DFT results

| Compound | Case | Method | Remark | Result |
|---|---|---|---|---|
| (101) face of alpha-cristobalite SiO2 carrying 4.9 hydroxyls per square nanometre as single silanols | O atom (in C4H10GaO3; bonded to 2 O) of the adsorbed product of the step O-GaEt2* + O3 → O-GaEt(OOOEt)* (earlier: GaEt3 binds at O-H and loses Et as C2H6), adsorption density 0.61 nm⁻² | r2SCAN ΔSCF on r2SCAN+rVV10 geometries | its lab check passed, but had no case like this; the product may have lower forms | ΔBE_initial(O 1s) vs. substrate peak 2.41 eV |
| hydroxylated monoclinic HfO2(-111), with 2.3 terminal OH and 2.3 bridging OH per nm² | O atom (in CH3O3S; bonded to S; accepting an H bond from O) of the adsorbed product of the step OH* + MeSO3H → O3SMe* + H2O, coverage 0.76 per nm² | r2SCAN ΔSCF on r2SCAN+rVV10 geometries | not checked against measurements; the product may have lower forms | initial-state part of the O 1s shift (relative to O bonded to S in gaseous MeSO3H) 0.32 eV |
| hydroxylated hexagonal La2O3(0001) (10.0 OH/nm²) | surface O atom (bonded to H and 2 La, and to Al of the adsorbate; donating an H bond to O; 0.2 Å above the adsorbate-free surface's top heavy atom) beside the adsorbed product of the step O-H* + AlEt3 → O-AlEt2* + C2H6, adsorption density 0.83 nm⁻² | r2SCAN ΔSCF on r2SCAN+rVV10 geometries | its lab check passed, but had no case like this; one of several forms of this termination; the surface is metastable, as it has a lower form; the substrate's O line converged slowly; the product may have lower forms | ΔBE_initial(O 1s) vs. substrate peak 1.52 eV |